Computed values

## Co1 La1 O6 Po1 (No. 149), (11-20) surface plane, 5.2 Å slab
DFT (PBEsol) results
E_vac − E_VBM: 5.8 eV